Crystal & Symmetry & Case & Method & Remark & ²⁷Al Fermi contact coupling A_iso [MHz] & ²⁷Al dipolar hyperfine coupling b (A_∥ = a_iso + 2b) [MHz] \\
\hline
wurtzite aluminum nitride & #186 & complex of a Hf atom occupying an Al lattice site and a S atom occupying a N lattice site, charge 0, spin 1, about C3v symmetry, nucleus: Al with 3 N at 1.85 to 1.87 Å and 1 S at 2.19 Å, 3.76 Å from the atom with the most spin, mean of 3 alike & r²SCAN on HSE06 geometries & the isotropic part lacks core polarization & 28.5 & 2.11 \\
sapphire (aluminum oxide) & - & complex of a Zn atom occupying an Al lattice site and Cu at an interstitial site, charge +1, spin 1/2, about C1 symmetry, nucleus: Al with 6 O at 1.83 to 1.97 Å and 1 Cu at 2.28 Å, 2.28 Å from the atom with the most spin & HSE06 hybrid DFT & the isotropic part lacks core polarization & -5.06 & 0.92 \\